First-principles data

| Formula | Space group | Case | Functional | Result |
|---|---|---|---|---|
| Ta4SnAs5 | C2/m | - | r2SCAN+rVV10 | V/N 19 A^3/atom |
| AlSbO3S | P-1 | - | r2SCAN+rVV10 | V/N 16 A^3/atom |
| SrHfSnS5 | Pbam | - | DFT-r2SCAN | V/N 25 A^3/atom |
| Cr(BF4)F2 | P21/m | - | r2SCAN+U | heat of formation -3.0 eV/atom |
| Fe8Rh3Pd | Immm | - | DFT-r2SCAN | heat of formation -0.1 eV/atom |
| Ga5Ge2 | Aem2 | no spin | DFT-r2SCAN | heat of formation 0.0 eV/atom |
| Mo9Si | P-4m2 | - | DFT-r2SCAN | net magnetization 0.0 μB/atom |
| Fe3GaO6 | R3 | - | DFT-HSE06 | calculated band-gap energy 3.4 eV |
| Ag2HfTiO5 | P1 | - | DFT-r2SCAN | density 7.14 g cm⁻³; energy relative to the most stable decomposition products 93 meV per atom; E_coh 5.78 eV/atom |
| CaAuGaO4 | C2/c | - | DFT-r2SCAN | V/N 13 A^3/atom |
| Ca4As2Te | I-42d | - | DFT-r2SCAN | incompressibility 45 GPa |
| BaCo4N2 | I-4m2 | - | DFT-r2SCAN | calculated band-gap energy 0.2 eV |
| SrO2 | P-6m2 | (11-22) surface | DFT-r2SCAN | IP 3.2 eV |
| HgAuBr3 | Cm | - | r2SCAN+rVV10 | density 7.20 g cm⁻³; energy relative to the most stable decomposition products 78 meV per atom; E_coh 2.09 eV/atom |
| YFe2B2 | I4/mmm | - | DFT-PBEsol | incompressibility 134 GPa |
| ScAg3GaBi3 | P3m1 | - | r2SCAN+rVV10 | V/N 24 A^3/atom |